Calculations on Sn-site Na in ordered inverse spinel Zn2SnO4 (P4122) with r²SCAN (remark: this charge state isn't settled) yield a distance between Na and its nearest neighbor O in the -2 charge state of 2.24 Å, an off-centre displacement of the Na atom at charge -2 of 0.03 Å, a distance between Na and its nearest neighbor O in the -3 charge state of 2.22 Å and an off-centre displacement of the Na atom at charge -3 of 0.04 Å. With r²SCAN, we obtain for Si-site Na in HfSiO4 (I41/amd) a distance between Na and its nearest neighbor O in the -2 charge state of 1.98 Å, an off-centre displacement of the Na atom at charge -2 of 0.42 Å, a distance between Na and its nearest neighbor O in the -3 charge state of 1.95 Å and an off-centre displacement of the Na atom at charge -3 of 0.01 Å.